Calculated properties

Crystal, Method, Mass per unit volume [g/cc], Energy above the convex hull of competing phases [meV per atom], Cohesive energy [eV/atom], Total density of states (TDOS) at EF [per eV per atom]
cubic Laves phase CaPt2, r2SCAN meta-GGA, 12.76, -99, 5.51, 0.68